Computed values

Within r²SCAN+rVV10, a surface O atom (bonded to H and Si, and to Al of the adsorbate; 0.1 Å below the adsorbate-free surface's top heavy atom) beside the adsorbed product of the step O-AlEt2* + NH3 → O-AlEt(NH2)* + C2H6 (earlier: AlEt3 monomer binds at O-H and loses Et as C2H6) on α-cristobalite SiO2(101) surface with 4.9 single silanol groups per nm² (surface coverage 0.61 nm⁻²) (remark: the product may have lower forms) is found to have an internuclear distance of the oxygen-hydrogen bond of 0.97 Å, an internuclear distance of the oxygen-silicon bond of 1.69 Å and a substrate–adsorbate bond distance d(O–Al) of 1.99 Å.